We ran PBE on Pb4Hf3ZrS12 in #6 (remark: doubtful: it includes the strain energy of another functional's geometry) and found that its energy of mixing ΔE_mix (reference states: PbZrS3 and PbHfS3, both in space group Pnma) is 0.289 meV atom⁻¹.